DFT results

melt-quenched amorphous InGaZnO4 (quench rate 3 K/ps), O atom (bonded to 3 In and 1 Zn; 3.39 Å from the defect) at an O vacancy holding two H (charge 0; as two H on metals; the missing O was bonded to 1 In, 1 Ga and 2 Zn; nearest metals Ga at 1.9 Å, Zn at 2.2 Å, In at 2.4 Å, Zn at 2.5 Å and Ga at 3.5 Å) by LAK on r2SCAN geometries (remark: such values missed their lab check; a learned potential made the glass) → electric quadrupole coupling constant C_Q of the O-17 nucleus 2.08 MHz